LDA run on TiPtAu, (001)-cut slab, about 8 Å thick (on the ordered crystal's own axes) finished: work function = 5.41 eV
PBEsol run on Pb8S4TeSe3, 2D sheet (remark: doubtful) finished: CBM depth below vacuum = 3.11 eV
PBEsol run on TiPt2Zn2 (C2/m), (001) facet, 8.8 Å film finished: γ_surf = 1.57 J/m²
OFR2 run on Mg4NbRh5 (P4/mmm) finished: calculated band gap Eg = 0.00 eV
r²SCAN+rVV10 run on 6R-tantalum(IV) sulfide (R3m), niobium substituting for tantalum (Nb_{Ta}) (site 2 of 2), 25% Nb finished: near-Fermi-level density of states (DOS, window half-width ≈ 0.4 eV) = 0.518 states/eV per atom
r²SCAN+rVV10 run on BaCa2MgSe4 (Cmcm), iodine substituting for selenium (I_{Se}) (next to 2 Mg), 12.5% I (remark: doubtful: the moment doesn't fit the electron count, so bands are partly filled on this k-mesh) finished: M_tot per cell = 0.878 μB, maximum local spin moment = 0.176 μB
vdW-DF-C09 run on Ag3Al7 (C2/m), (110) surface, 8.7 Å film finished: near-Fermi-level density of states (DOS, window half-width ≈ 0.2 eV) = 0.312 states/eV per atom
PBEsol run on Pb4Sn3S7 (R3m), bismuth substituting for lead (Bi_{Pb}) (site 2 of 4), 6.25% Bi finished: a = 4.111 Å, c lattice constant = 71.17 Å, average nearest-neighbor distance at the 6-coordinate dopant site = 2.853 Å, relative change in mean atomic volume = 0.063 %
r²SCAN+SOC run on Y3Sc2 (R-3m), (11-20) facet, 3.4 Å film (remark: doubtful: it includes the strain energy of another functional's geometry) finished: γ_surf = 1.25 J/m²
PET-MAD-S 1.6 (machine-learned potential) run on BaAu2AlSn (P4/nmm), neutral tin antisite on the gold site (Sn_{Au}) (4-fold site), 30-atom cell, from the pure elements (remark: doubtful: a label or description may not fit the structure that was computed) finished: E_f = 0.71 eV
r²SCAN+SOC run on WTi3Mo2C6 (C2/m) (remark: doubtful: it includes the strain energy of another functional's geometry) finished: formation enthalpy = -0.57 eV per atom
rVV10 run on W2V2S5Te3 (P3m1), antimony substituting for tungsten (Sb_{W}) (next to 6 Te), 1 in 6 finished: near-Fermi-level density of states (DOS, window half-width ≈ 0.4 eV) = 0.506 states/eV per atom, spin polarization near EF = -16.91 %, M_tot per cell = 4.694 μB, maximum local spin moment = 0.806 μB
r²SCAN+rVV10 run on SnZnSSe (P3m1), 2D sheet, 3 layers (remark: doubtful) finished: CBM depth below vacuum = 3.91 eV
PBEsol run on BaCo2Ga5 (Immm), (010) surface, 10.3 Å film finished: work function = 3.83 eV
PBEsol run on AlInGa3P5 (Cm) finished: formation enthalpy = -0.39 eV per atom
PBEsol run on LaIr2CoAl4 (R-3m) finished: near-Fermi-level density of states (DOS, window half-width ≈ 0.4 eV) = 0.433 states/eV per atom
HSE06 run on CsCl-type LaIn (Pm-3m), neutral lanthanum antisite on the indium site (La_{In}), 32-atom cell, In-rich (remark: doubtful: it includes the strain energy of another functional's geometry) finished: E_f = 2.92 eV
HSE06 run on Ta5GaSi2 (Fmmm) finished: near-Fermi-level density of states (DOS, window half-width ≈ 0.4 eV) = 0.203 states/eV per atom
GFN1-xTB (tight binding) run on WTiMo2S8 (P3m1) (remark: doubtful: it relaxed to a cell whose proportions differ from the given one's by over 8%) finished: near-Fermi-level density of states (DOS, window half-width ≈ 0.4 eV) = 0.280 states/eV per atom
PET-MAD-S 1.6 (machine-learned potential) run on ZnGa2Po4 (I-42m) finished: compression modulus = 33 GPa
HSE06 run on CrAlSe3 (Cmc21), neutral Cr interstitial, 30-atom cell, from the pure elements (remark: doubtful: it includes the strain energy of another functional's geometry) finished: E_f = 0.41 eV
SevenNet-0+D3(BJ) (machine-learned potential) run on MgSnGe2O7 (C2) finished: Voigt–Reuss–Hill shear modulus = 50.86 GPa, aggregate Young's modulus Y (VRH) = 135.5 GPa, Hill-averaged Poisson ratio = 0.332
PBEsol run on HfFe6Sn6 (P6/mmm), (10-11) surface, 4.1 Å film (remark: not the ground state) finished: work function = 4.52 eV
HISS run on Ga2SnI6 (R3), sheet, 1 layer finished: calculated band gap Eg = 3.33 eV